Within harmonic transition-state theory on r2SCAN+rVV10//rev-vdW-DF2, the reaction Ru(EtCp)(dmpd)* → Ru(EtCp)* + dmpd* on Ru(10-15) (dmpd: 2,4-dimethylpentadienyl) (remark: the same calculation in rev-vdW-DF2 missed its lab check on barriers; an adsorbate's ring lies on the surface, and has nearly left its metal) is found to have a log10 of the backward rate constant in s⁻¹ (300 °C, per site at unit coverages) of -12.4.